Computed values

Task: estimate the PBEsol+D3(BJ) result for ordered BaSe₀.₂₅S₀.₂₅Te₀.₅ [#25] (remark: doubtful).
Answer: electron effective mass 0.41 m_e

Q: What does DFT-HSE06 give for ordered AlAs₀.₂₅P₀.₂₅Sb₀.₅ [#5]?
A: The electron effective mass is 0.31 m_e.

Q: What does DFT-HSE06 give for ordered Sc₀.₂In₀.₄Al₀.₄N [#8]?
A: The electron effective mass is 0.28 m_e.

Q: What does DFT-PBEsol give for the magnesium sulfide MgS [#36]?
A: The electron effective mass is 0.25 m_e.

Q: What does DFT-PBEsol give for Cu₂ZnSiSe₄ [#42]?
A: The electron effective mass is 0.07 m_e.

Q: What does DFT-PBEsol give for the lutetium thallium fluoride Lu₂TlF₇ [#65]?
A: The electron effective mass is 0.93 m_e.

Task: estimate the MGGAC result for TlNO₂ [#152].
Answer: electron effective mass 0.97 m_e

Task: estimate the DFT (LDA) result for the lithium thallium gallium fluoride LiTl₂GaF₆ [#164].
Answer: electron effective mass 0.57 m_e